Calculated properties

[WC] tetragonal Cd4 Sb2 Se1 (No. 139): average DOS within approximately ±0.2 eV of the Fermi level = 0.480 states/eV per atom